Computed values

Crystal  Space group  Case  Method  Result
GeSi$_{3}$  No. 63  uniaxially strained by +4.5% along [001]  r2SCAN  longest Ge bond length in the first coordination shell 2.436 Å; average transverse strain -0.883 %
PtNiGe$_{2}$  No. 26  uniaxially strained by -3% along [001]  PBEsol  longest Ge bond length in the first coordination shell 2.897 Å; average transverse strain 1.214 %
GeSi$_{2}$O$_{6}$  No. 21  under biaxial strain of +3.6% in the (100) plane  PBEsol  longest Ge bond length in the first coordination shell 1.747 Å; strain component in the direction normal to (100) -3.515 %